1. Ga2AlAs3 (Cmc21, No. 36): optPBE-vdW heat of formation -0.40 eV atom⁻¹
2. NiCu (I41/amd, No. 141): MS1 (remark: doubtful: it includes the strain energy of another functional's geometry) heat of formation 0.09 eV atom⁻¹
3. LaAu4Zn (F-43m, No. 216): HSE06 (remark: doubtful: it includes the strain energy of another functional's geometry) heat of formation -0.45 eV atom⁻¹
4. ordered HgSe0.25Te0.75 (P3m1, No. 156): MACE-MPA-0 (machine-learned potential) heat of formation -0.19 eV atom⁻¹
5. Ti2PtRhCu2Al2 (P-4m2, No. 115): SCAN heat of formation -0.86 eV atom⁻¹
6. SiN2 (Pa-3): PET-OMAD-S (machine-learned potential) heat of formation -0.76 eV atom⁻¹
7. ScGa2 (Cmcm): PBEsol heat of formation -0.49 eV atom⁻¹
8. Ta2Ni4Al3Ge3 (I4/mmm, No. 139): PBEsol heat of formation -0.32 eV atom⁻¹
9. Sr3AsFBr2 (P4/mmm, No. 123): r2SCAN heat of formation -2.35 eV atom⁻¹
10. Mn5Al3 (Im-3m, No. 229): MACE-MPA-0 (machine-learned potential) heat of formation -0.22 eV atom⁻¹
11. B3P2N (P3m1): r2SCAN heat of formation -0.37 eV atom⁻¹
12. ordered HgS0.2Se0.8 (R3m, No. 160): r2SCAN heat of formation -0.24 eV atom⁻¹
13. Mg4VSbAs6 (Cm): LDA (remark: doubtful: it includes the strain energy of another functional's geometry) heat of formation -0.17 eV atom⁻¹
14. Ba2HgO2Cl2 (C2/m, No. 12): SevenNet-l3i5 (machine-learned potential) heat of formation -2.08 eV atom⁻¹
15. MnFeNi (Imm2, No. 44): PBEsol (remark: doubtful) heat of formation -0.03 eV atom⁻¹
16. Na2MnI5Br (I4mm): HSE06 heat of formation -0.86 eV atom⁻¹
17. ordered Hf0.5Ti0.5SiO4 (I-4m2, No. 119): HSE06 heat of formation -3.16 eV atom⁻¹
18. ordered In0.5Ga0.5As (I-42d, No. 122): r2SCAN+D3(BJ) heat of formation -0.40 eV atom⁻¹
19. Pd4Cu3 (R3): SevenNet-0 (machine-learned potential) heat of formation -0.07 eV atom⁻¹
20. ordered HfSi0.25Ge0.75 (Pm, No. 6): PET-MAD-S 1.6 (machine-learned potential) heat of formation -0.72 eV atom⁻¹
21. ordered Mg0.375Zn0.625S0.625Te0.375 (P3m1, No. 156): r2SCAN heat of formation -0.98 eV atom⁻¹
22. Hf2Ru (P4/mmm, No. 123): GAM heat of formation -0.46 eV atom⁻¹
23. In7P2As2Sb3 (R3m, No. 160): PET-OMat-S (machine-learned potential) heat of formation -0.14 eV atom⁻¹
24. dicobalt silicide (Fm-3m, No. 225): r2SCAN heat of formation -0.04 eV atom⁻¹ [measured: Co2Si (Pnma): formation enthalpy = -115 kJ/mol (298 K)]
25. Ti3Pt5 (P4/mmm, No. 123): r2SCAN+SOC (remark: doubtful: it includes the strain energy of another functional's geometry) heat of formation -0.95 eV atom⁻¹
26. MgMoN2 (P63mc): PBEsol heat of formation -0.70 eV atom⁻¹
27. LiInMn2Sn2 (Imma, No. 74): rev-vdW-DF2 (remark: doubtful: it includes the strain energy of another functional's geometry) heat of formation 0.09 eV atom⁻¹
28. LiZrPdIn (F-43m): r2SCAN heat of formation -0.65 eV atom⁻¹
29. Cs2CdZn2O4 (C2/m): PBEsol heat of formation -1.30 eV atom⁻¹
30. PbGe2Si5 (R3m, No. 160): LDA (remark: doubtful: it includes the strain energy of another functional's geometry) heat of formation 0.17 eV atom⁻¹
31. Cd4SnSSe4 (R3m): LDA heat of formation -0.52 eV atom⁻¹
32. CuInSiTe3Se (P1, No. 1): r2SCAN heat of formation -0.30 eV atom⁻¹